Calculated properties

* MgSc2V2Cd (Cmmm), +2.4% biaxial strain in the (001) plane: DFT-PBEsol (remark: doubtful) D(E) averaged from about 0.2 eV below to about 0.2 eV above EF 0.596 states/eV per atom
* NbSnTe4, sheet: DFT (LDA) D(E) averaged from about 0.2 eV below to about 0.2 eV above EF 0.359 states/eV per atom
* ZrNbCN (P4/mmm), +2.4% biaxial strain in the (001) plane: DFT-PBE D(E) averaged from about 0.2 eV below to about 0.2 eV above EF 0.372 states/eV per atom, average vF 7.717 10⁵ m/s
* ZrNbF6 (Fm-3m): WC D(E) averaged from about 0.2 eV below to about 0.2 eV above EF 1.060 states/eV per atom
* Mo2NbCN2 (P3m1): optB88-vdW D(E) averaged from about 0.2 eV below to about 0.2 eV above EF 0.337 states/eV per atom
* copper magnesium tin sulfide (P-3m1): DFT-r2SCAN D(E) averaged from about 0.2 eV below to about 0.2 eV above EF 0.613 states/eV per atom
* Co4MgGe (P-6m2), at 5 gigapascals: DFT (LDA) D(E) averaged from about 0.2 eV below to about 0.2 eV above EF 1.629 states/eV per atom, electron spin polarization in an energy window around EF -58.66 %, largest local spin magnetic moment μ_spin 1.143 Bohr magnetons
* RuFe2Ni (P4/mmm), on the lattice of RuFe2Pt: DFT-PBEsol D(E) averaged from about 0.2 eV below to about 0.2 eV above EF 1.762 states/eV per atom, average vF 1.727 10⁵ m/s, electron spin polarization in an energy window around EF -20.66 %, largest local spin magnetic moment μ_spin 2.790 Bohr magnetons
* ScGa2P2As (P-6m2), keeping the ScIn2P2As lattice: PBE+D3(BJ) D(E) averaged from about 0.2 eV below to about 0.2 eV above EF 0.205 states/eV per atom
* CsCl-type LaHg, +3% equibiaxial strain in (001): DFT-r2SCAN D(E) averaged from about 0.2 eV below to about 0.2 eV above EF 1.317 states/eV per atom, average vF 3.433 10⁵ m/s, avg. in-plane stress (+ = tension) 1.148 GPa
* PtMoSi (P-62m), at 3 GPa: DFT-PBEsol D(E) averaged from about 0.2 eV below to about 0.2 eV above EF 0.595 states/eV per atom
* Cu5NiSn2 (Pmm2), +1.6% uniaxial strain along [010]: DFT (LDA) D(E) averaged from about 0.2 eV below to about 0.2 eV above EF 0.357 states/eV per atom
* LuYZrTa (Pmm2), at 8 gigapascals: DFT-PBEsol D(E) averaged from about 0.2 eV below to about 0.2 eV above EF 0.856 states/eV per atom, average vF 2.980 10⁵ m/s
* RhCu (Pmma): DFT-PBEsol D(E) averaged from about 0.2 eV below to about 0.2 eV above EF 1.334 states/eV per atom, average vF 2.505 10⁵ m/s, electron spin polarization in an energy window around EF -8.91 %, largest local spin magnetic moment μ_spin 0.608 Bohr magnetons
* PtSeTe (P3m1), at 0.5 gigapascals: DFT-PBE D(E) averaged from about 0.2 eV below to about 0.2 eV above EF 0.334 states/eV per atom, average vF 5.239 10⁵ m/s
* MoReS2Se2 (P-6m2): optB88-vdW D(E) averaged from about 0.2 eV below to about 0.2 eV above EF 0.389 states/eV per atom